Simulation summary

compound; case; theory; remark; log10 of the rate constant of crossing the barrier in s⁻¹ (from the adsorbed state, 25 °C); log10 of the rate constant of crossing the barrier in s⁻¹ (from the adsorbed state, 250 °C); log10 of the rate constant of crossing the barrier in s⁻¹ (from the adsorbed state, 600 °C)
amorphous SiO₂ with 1.4 × 10¹⁴ free OH groups/cm²; "etch step (*O)2Si(OH)2 + H2O(g) + H2O(g) → (*O)Si(OH)3 + *OH + H2O(g) (H2O breaking the Si-O back bond, with a second H2O as the proton's relay; once the site has reacted with 1 H2O), surface Si with pre-reaction bonds to O of 1.61, 1.63, 1.63 and 1.64 Å, of which the 1.61 Å one breaks, lateral cell area 1.45 nm²"; transition-state theory on r²SCAN+rVV10; "this method missed its lab check on barriers; a higher saddle may lie on the way; one patch of a glass that a learned potential made; one site of one small amorphous model; the barrier may be largely the molecule's release from another site; the saddle may be that of another motion; the surface is metastable, as it has a lower form"; -28.6; -10.6; -1.0